formula, space group, system, method, remark, result
cubic Cu₂GaZr, Fm3̄m, "(110)-oriented surface, 8.7 Å film", HISS, doubtful: it includes the strain energy of another functional's geometry, surface energy σ 1.78 J m-2
hexagonal Ge₂Ni₃Zr, P6₃/mmc, "(101̄0)-oriented surface, 6.8 Å film", DFT (PBEsol), -, theoretical bandgap energy 0.00 eV
Rh₈Ti, -, "thin film exposing the (110) face, about 11 Å thick ({100} on the underlying cubic axes), with Ru for the outermost Rh", HISS, -, density of states within about 0.2 eV of the Fermi energy 0.677 states/eV per atom
tetragonal At₂Cl₂Cs₂Pb, I4/mmm, "neutral Hᵢ defect, 35-atom cell, from the pure elements", r²SCAN+rVV10, doubtful: it includes the strain energy of another functional's geometry, defect formation enthalpy ΔH_f 2.07 eV
hexagonal Si₃TiWZr₃, P6̄c2, "Nb_{Ti} defect, 1 in 4", PET-MAD-S 1.6 (machine-learned potential), -, substitution energy 0.02 eV
zinc-blende beryllium polonide, -, "neutral Hᵢ defect, 32-atom cell", rMS-RPBEl, "doubtful: differences from other cells or methods may come from unequal k-meshes, smearings or other settings", largest single-site spin moment (m_max) 0.266 Bohr magnetons
SrZrPt2, P4/mmm, -, DFT (PBEsol), -, elastic Debye temperature θ_D 223.0 K
tetragonal Ba₂CuN₂, I4/mmm, "(100)-oriented surface, 4.0 Å film", DFT (PBEsol), -, density of states within about 0.2 eV of the Fermi energy 1.146 states/eV per atom
tetragonal YB₄ (yttrium tetraboride), P4/mbm, "Ca_{Y} defect, 1 in 8", DFT (PBEsol), -, density of states within about 0.4 eV of the Fermi energy 0.123 states/eV per atom
trigonal AsPSb₂Zr₄, P3̄m1, "(112̄0)-oriented surface, 3.8 Å film", DFT (PBEsol), -, density of states within about 0.2 eV of the Fermi energy 0.580 states/eV per atom
Cs2NH5, Cm, -, DFT (PBEsol), -, K_0 10 GPa
rhombohedral Al₂AsB₃P₄, R3m, -, HSE06 hybrid DFT, -, theoretical minimum direct band gap 2.252 eV
Ta2Fe3Ga, P63/mmc, "(10-10) surface, 8.3 Å film", DFT (PBEsol), -, surface energy σ 3.33 J m-2
monoclinic B₃V, C2/m, -, DFT (PBEsol), without LO-TO splitting, highest phonon wavenumber at q = 0 (without LO–TO splitting) 908 1/cm
orthorhombic Rb₂SSe₂, Cmc2₁, -, r2SCAN meta-GGA, -, elastic Debye temperature θ_D 149.6 K
trigonal LaO₆SbSn, P3̄1m, -, r2SCAN meta-GGA, -, average volume per atom 14.5 Å³/atom
clinopyroxene cobalt metagermanate, -, "Ga_{Ge} defect, 1 in 8", r²SCAN+rVV10, -, total magnetic moment per cell 25 Bohr magnetons; largest single-site spin moment (m_max) 2.757 Bohr magnetons
tetragonal N₅Nb₂Ti₂Zr, I4mm, "(110)-oriented surface, 6.5 Å film", r2SCAN meta-GGA, -, E_vac − E_F 2.75 eV
SnGe13C2, Cm, "Al substituting for Ge (site 1 of 13), 1 in 39", PET-OMat-S (machine-learned potential), -, substitution energy 0.19 eV
rhombohedral Ca₃MnNiO₆, R3̄c, "neutral V_{Ni} defect, 44-atom cell", r2SCAN meta-GGA, "not the ground state; doubtful: the moment doesn't fit the electron count, so bands are partly filled on this k-mesh", total magnetic moment per cell 19.44 Bohr magnetons; largest single-site spin moment (m_max) 2.563 Bohr magnetons
monoclinic Al₁₂Nb₃Ta, P2/m, "neutral V_{Al} defect (site 2 of 6), 32-atom cell", r2SCAN meta-GGA, -, average outward relaxation of the first-neighbor shell around the defect -0.047 Å; largest displacement of a host atom 0.113 Å
ZrTiSe3Te, P3m1, "neutral Te vacancy, 54-atom cell", DFT-LDA, -, density of states within about 0.4 eV of the Fermi energy 0.423 states/eV per atom
SrPbSe2, P4/mmm, "(110) surface, 18.4 Å film", r²SCAN+SOC, -, theoretical minimum direct band gap 0.787 eV
hexagonal SeTe₂Zn₃, P6₃mc, "(101̄0)-oriented surface, 7.2 Å film", HSE06 hybrid DFT, -, electron affinity 3.35 eV
monoclinic Ga₃In₂N₅, Cm, "neutral Nᵢ defect, 30-atom cell, from the pure elements", MACE-MPA-0 (machine-learned potential), -, defect formation enthalpy ΔH_f 2.71 eV
orthorhombic IrPTe, Pmn2₁, "(010)-oriented surface, 19.6 Å film", HSE06 hybrid DFT, -, theoretical bandgap energy 0.00 eV
tetragonal VO (vanadium monoxide), P4/nmm, "(100)-oriented surface, 12.6 Å film", HSE06 hybrid DFT, doubtful: it includes the strain energy of another functional's geometry, surface energy σ -0.06 J m-2
hexagonal Al₃PtTa₂, P6₃/mmc, "(101̄0)-oriented surface, 8.9 Å film", r2SCAN meta-GGA, -, E_vac − E_F 4.06 eV
trigonal Br₆GeScTl, P312, -, HSE06 hybrid DFT, -, lattice parameter a 7.106 Å; unit-cell parameter c 7.335 Å; crystal density 4.149 g/cm^3; mean NN distance 2.755 Å; smallest interatomic separation 2.659 Å
Ru5Pt4, I4/mmm, "(100) surface, 8.1 Å film", optB88-vdW, -, theoretical bandgap energy 0.00 eV
rhombohedral Ba₄CaTe₅, R3̄m, "(112̄0)-oriented surface, 7.2 Å film", HISS, -, theoretical minimum direct band gap 1.863 eV
monoclinic IrO₅Ti₂, C2/m, "(100)-oriented surface, 9.6 Å film", DFT (PBEsol), -, E_vac − E_F 5.74 eV